Calculated properties

Task: estimate the hybrid DFT (HSE06) result for a Si dangling bond (backed by three Si, a model of the Pb1 centre) near the interface of SiO₂ on (001) silicon (0.7 Å from interface 2 on the Si side) (remark: one site in one model; one charge is only metastable; this method failed its lab check).
Answer: +1/0 CTL with respect to the VBM of Si -0.14 eV